First-principles data

With r2SCAN, we obtain for the (111) surface of La5B2N6 in C2/m a γ_surf of 1.04 J/m^2.
Calculations on Hf2InB in No. 194 (without spin polarization) with r2SCAN yield a volumetric mass density of 10.56 g/cm3, an atomization energy per atom of 5.84 eV atom⁻¹ and a DOS(E_F) of 0.483 per eV per atom.
Calculations on the (210) surface plane of CsCl-type ScIr with r2SCAN yield a γ_surf of 2.36 J/m^2.
With RPBE, we obtain for the (061) surface of Ru5Rh7 in Cmmm a γ_surf of 2.03 J/m^2.
Measurements on HgS (F-43m) find a density of 7.73 g/cm³ (cubic, black, 293 K) and a cohesive energy of 95 kcal/mol, or 2.06 eV per atom (four-coordinate structure). With r²SCAN+rVV10, we obtain for beta-mercury sulfide a volumetric mass density of 7.54 g/cm3, an atomization energy per atom of 2.11 eV atom⁻¹ and a DOS(E_F) of 0.004 per eV per atom.
With r²SCAN0, we obtain for Ba3BiMg8(PO4)8 in No. 2 a calculated bandgap of 3.45 eV.
With r2SCAN, we obtain for Zn2SnS4 in I-42m a volumetric mass density of 3.97 g/cm3, an energy above the lowest-energy combination of other phases of 42 meV/atom and an atomization energy per atom of 3.30 eV atom⁻¹.
Calculations on Ba2Au3Pb5 in No. 72 with r2SCAN yield a volumetric mass density of 10.46 g/cm3, an energy above the lowest-energy combination of other phases of -4 meV/atom, an atomization energy per atom of 3.35 eV atom⁻¹ and a DOS(E_F) of 0.35 per eV per atom.
With r²SCAN+D4, we obtain for the (010) surface plane of Y3C in No. 71 a γ_surf of 0.93 J/m^2.
With G0W0 with the Wannier-Mott model (from r²SCAN), we obtain for MgZnSe2 in Pmn21 (remark: with the binding by the Wannier-Mott model) a calculated optical band gap (G0W0-BSE) of 3.48 eV.
With r²SCAN+rVV10, we obtain for Cd2SeS in P-4m2 a modulus of rigidity of 15 GPa and a Young's modulus (Y) of 42 GPa.
Calculations on Zn2VO4 in No. 74 with r2SCAN yield a V/N of 10.5 Å3/atom.